{"compound": "HfNbN2", "space_group": "P-3m1, #164", "system": "(11-20) slab, 4.5 Å thick", "method": "PBE", "work function Φ [eV]": 3.41}
{"compound": "rock-salt LuBi", "space_group": "Fm-3m", "system": "(001) surface, 9.3 Å film", "method": "revPBE", "work function Φ [eV]": 3.48}